Computed values

r²SCAN+U run on Mn2KRb2F7 (I4/mmm) finished: effective mass of holes in the a–b plane = 28 m₀
r2SCAN run on RhCoCr2 (Pmmm) finished: optical dielectric constant (real part, 633 nm) = 6.3, imaginary dielectric function ε2(633 nm) = 22